First-principles data

* BaPb4Se5 (#71): DFT-PBEsol (remark: without LO-TO splitting) highest optical phonon frequency at Γ 170 1/cm
* W2TiMoSi4 (#25), Nb(W) defect (site 3 of 4), sublattice concentration 1/8: r2SCAN+SOC DOS within ~0.4 eV of EF 0.453 states/eV per atom
* Rh2NiSn (#225), Ag(Rh) defect, sublattice concentration 1/16: DFT (r2SCAN) (remark: doubtful: the cells may be in different spin or electronic states, so their differences needn't come from the stated change) DOS within ~0.4 eV of EF 0.730 states/eV per atom, total spin moment per cell 8.628 Bohr magnetons, maximum spin magnetic moment on a single atom 0.924 Bohr magnetons
* Bi3SbGa2Te9 (#8): hybrid DFT (HSE06) calculated Eg 0.6 eV
* Cu2HfBr6 (#148): DD-r2SCANH calculated widest DOS gap near the Fermi level EF 3.213 eV, calculated occupied-unoccupied gap 3.213 eV
* Ba2Cd (#139), (110) slab, 11.9-Å-thick slab: DFT (r2SCAN) DOS within ~0.2 eV of EF 1.032 states/eV per atom
* CsIF6 (R-3), Cl substituting for F, 1 in 18: SevenNet-0 (machine-learned potential) ΔE_sub 0.5 eV
* Mg4AgIn5 (#123): DFT-PBEsol calculated Eg 0.0 eV
* AuCuSi (#216): r2SCAN+rVV10 (remark: doubtful) DOS within ~0.4 eV of EF 0.374 states/eV per atom
* Sc3In2Al3N8 (P3m1): PET-OMat-S+D3(BJ) (machine-learned potential) ΔHf -1.2 eV atom⁻¹
* BaPd2GaSb (#129): DFT-PBEsol unit cell dimension a 4.627 Å, c-axis lattice parameter 10.34 Å, theoretical density 8.124 g/cm³, mean nearest-neighbour distance 2.790 Å, smallest interatomic separation 2.557 Å
* PbVO3Cl (#62), (001) slab, 10.7-Å-thick slab: r2SCAN+rVV10 valence band maximum below the vacuum level 7.5 eV
* Sr2Sn2Bi (Cmmm), (110) surface, 4.4 Å film: DFT (r2SCAN) mean nearest-neighbour distance 3.150 Å, height difference between the highest and lowest nuclei in the film 2.240 Å, smallest interatomic separation 2.845 Å
* ZrCuSn (#186), (11-20) slab, 4.4-Å-thick slab: hybrid DFT (HSE06) DOS within ~0.2 eV of EF 0.487 states/eV per atom
* TlSe-type In0.5Ga0.5Te, C(Ga) defect, sublattice concentration 1/8: PET-OMat-S (machine-learned potential) ΔE_sub 4.3 eV
* NbMo3 (P4/mmm), neutral Mo vacancy (next to 8 Mo), 32-atom cell: DFT-PBEsol DOS within ~0.4 eV of EF 0.688 states/eV per atom
* MnCo2Ga3 (#123): DFT-PBEsol (remark: without LO-TO splitting) highest optical phonon frequency at Γ 263 1/cm
* Cu3SbS4 (Pmn21), Co substituting for Cu (site 1 of 2), 1 in 12: DFT-PBEsol ΔE_sub -0.1 eV
* ZrTi3Se8, neutral Se vacancy (next to 2 Ti and 1 Zr) in a sheet, 36-atom cell: HISS (remark: doubtful) electron affinity (EA) 5.0 eV
* ordered Ba0.5Sr0.5ZnSn (#164), (11-20) slab, 4.6-Å-thick slab: DFT (r2SCAN) surface energy γ 0.7 J m⁻²
* KBa3Nb4O12 (#123), C(O) defect (site 3 of 3), sublattice concentration 1/24: hybrid DFT (HSE06) (remark: doubtful) ΔE_sub 5.7 eV
* Hf2NbTi2C5 (#166), vanadium dopant on a titanium site, sublattice concentration 1/8: DFT-PBEsol DOS within ~0.4 eV of EF 0.253 states/eV per atom
* Cs3Ag3As2 (#166): PET-OMat-S+D3(BJ) (machine-learned potential) elastic modulus C44 4.03 GPa, maximum zone-centre vibrational frequency of the computational cell 227.8 1/cm, polycrystalline Poisson's ratio ν (Hill average) 0.384, vL (polycrystal) 2.138 km s⁻¹, shear sound speed (polycrystalline) 0.927 km s⁻¹, Debye characteristic temperature from elastic data 97.57 K
* Ta2W2Se7Te (Pm), neutral Se interstitial, 24-atom cell, from the pure elements: DFT (r2SCAN) (remark: doubtful: it includes the strain energy of another functional's geometry) defect formation enthalpy ΔHf 2.5 eV